Computed values

When the (013) facet of Y2FeCo2 (Immm) is calculated with r2SCAN meta-GGA, the E_surf is 1.36 J m⁻².
When the (11-20) facet of Ba4Ta2O9 (P321) is calculated with r2SCAN meta-GGA, the E_surf is 0.79 J m⁻².
When the (201) facet of BiSbS3 (Pnma) is calculated with r2SCAN+rVV10, the E_surf is 0.36 J m⁻².
We ran r2SCAN meta-GGA on the (001) surface of Sc2Zr2N3 (C2/m) and found that its E_surf is 2.08 J m⁻².
When the (01-18) facet of Nb4Au (R-3m) is calculated with r2SCAN meta-GGA, the E_surf is 2.02 J m⁻².
We ran DFT (PBEsol) on the (100) facet of ZrCoGa5 (P4/mmm) (spin-unpolarized) and found that its E_surf is 1.28 J m⁻².
We ran r2SCAN+rVV10 on the (10-12) facet of Sr2CaO3 (P-3m1) and found that its E_surf is 0.78 J m⁻².
We ran r2SCAN+U+rVV10 on the (110) surface of BaV3O8 (P21/m) and found that its E_surf is 0.82 J m⁻².
We ran r2SCAN+rVV10 on the (001) facet of Sr2Nb5O9 (P4/mmm) and found that its E_surf is 1.36 J m⁻².
We ran DFT (PBEsol) on the (0001) facet of Zr4TlC3 (P63/mmc) and found that its E_surf is 1.66 J m⁻².
When the (101) facet of Ba3MgSi2O8 (C2/c) is calculated with r2SCAN meta-GGA, the E_surf is 0.91 J m⁻².
We ran r2SCAN meta-GGA on the (110) facet of Ta3N5 (Cmcm) and found that its E_surf is 1.24 J m⁻².
When the (113) facet of W15RhB16 (C2) is calculated with r2SCAN meta-GGA, the E_surf is 2.31 J m⁻².
When the (11-22) facet of LiNi6Ga6 (P6/mmm) (spin-unpolarized) is calculated with r2SCAN meta-GGA, the E_surf is 1.60 J m⁻².
When the (121) facet of CaLaCu4 (Imm2) is calculated with r2SCAN meta-GGA, the E_surf is 0.91 J m⁻².
We ran r2SCAN meta-GGA on the (201) facet of SrPd2Ga2 (P4/nmm) and found that its E_surf is 1.01 J m⁻².
When the (001) facet of NaBaBO3 (C2/m) is calculated with r2SCAN meta-GGA, the E_surf is 0.59 J m⁻².
We ran r2SCAN meta-GGA on the (21-31) facet of Y2Mn2Co15 (R-3m) and found that its E_surf is 2.20 J m⁻².
When the (001) surface of ZrBe8Sn7As16 (I-4) is calculated with r2SCAN meta-GGA (remark: may be polar), the E_surf is 1.01 J m⁻².
We ran r2SCAN meta-GGA on the (1-10) surface of Ca16Ge15SiO48 (P-1) and found that its E_surf is 1.34 J m⁻².
We ran r2SCAN meta-GGA on the (01-11) facet of V4Ga2CN (P-3m1) and found that its E_surf is 2.11 J m⁻².
When the (102) surface of Ti5VRh6 (P4/mmm) is calculated with r2SCAN meta-GGA, the E_surf is 2.20 J m⁻².
We ran r2SCAN meta-GGA on the (010) facet of ZnBe2S3 (Cmc21) and found that its E_surf is 0.58 J m⁻².
We ran r2SCAN meta-GGA on the (20-21) surface of InHf3N2 (P63/mmc) and found that its E_surf is 1.72 J m⁻².
When B2O3 (phase not stated) is measured, the mean surface energy is 0.096 J/m² (solid). We ran r2SCAN meta-GGA on the (100) facet of beta-B2O3 and found that its E_surf is 0.81 J m⁻².
We ran r2SCAN+rVV10 on the (01-12) surface of Ra5Nb4O15 (P-3m1) and found that its E_surf is 0.99 J m⁻².
We ran r2SCAN+rVV10 on the (211) surface of Hg2Ir2O7 (Fd-3m) and found that its E_surf is 1.55 J m⁻².
When the (10-17) facet of ZnTiN2 (R-3m) is calculated with r2SCAN meta-GGA, the E_surf is 1.25 J m⁻².
When the (100) facet of MgGe2O5 (Cmcm) is calculated with r2SCAN meta-GGA, the E_surf is 0.90 J m⁻².
We ran r2SCAN meta-GGA on the (0001) surface of Cu5S4 (P3m1) and found that its E_surf is 0.37 J m⁻².
We ran r2SCAN meta-GGA on the (113) facet of Nb4As3 (Cmcm) and found that its E_surf is 1.63 J m⁻².
We ran r2SCAN+rVV10 on the (11-22) facet of SrBeSbH (P3m1) and found that its E_surf is 0.94 J m⁻².